Computed values

- a-In–Ga–Zn–O with cation ratio In:Ga:Zn = 1:1:4, O atom (neighbours Ga at 1.90 Å (which has 4 O), Ga at 1.91 Å (4 O), Zn at 1.95 Å (4 O), Zn at 2.27 Å (4 O); 1.59 Å from the defect) at an O vacancy (charge +2; the missing O was bonded to 1 In, 1 Ga and 2 Zn; nearest metals Zn at 2.1 Å, Zn at 2.3 Å, Ga at 2.3 Å, In at 2.6 Å and Ga at 2.9 Å): LAK ΔSCF on r2SCAN geometries (remark: not checked against measurements; a learned potential made the glass; without the cell's charged background, about 0.2 eV higher per unit of positive charge) core-electron binding energy shift ΔCEBE of O 1s from the O mean in the defect-free film 1.24 eV
- ordered Hf₀.₅Zr₀.₅O₂ [Pc], defect pair of W at the Hf position and La at the Hf position, polar orthorhombic phase, Hf and Zr in alternate (001) planes, charge -1, spin 1, about C1 symmetry, nucleus: Hf with 7 O at 2.04 to 2.24 Å, 3.48 Å from the atom with the most spin: HSE06 (remark: hardly checked against measurements for such a metal; the isotropic part lacks core polarization) A_iso(¹⁷⁷Hf) 7.40 MHz, ¹⁷⁷Hf anisotropic hyperfine parameter b (A∥ = a + 2b) 0.36 MHz